DFT results

A (100)-oriented surface of CsCuMoO₄ [#82] (on: cation) was studied in r2SCAN+U, where its E_ads(CO) on a metal or metalloid ion equals -1.03 eV, its E_ads(H₂O) on a metal or metalloid ion equals -0.60 eV and its E_ads(CO) − E_ads(H₂O) on a metal or metalloid ion equals -0.42 eV.

Within r2SCAN+U, a (123̄)-oriented surface of Ca₂Ti₅O₉ [#2] is found to have an E_ads(CO) on a metal or metalloid ion of -2.64 eV.

Within r²SCAN, the (001) surface of orthorhombic Ag2SO4 [Fddd] (on: cation) is found to have an E_ads(CO) on a metal or metalloid ion of -0.70 eV, an E_ads(H₂O) on a metal or metalloid ion of -0.78 eV and an E_ads(CO) − E_ads(H₂O) on a metal or metalloid ion of 0.08 eV.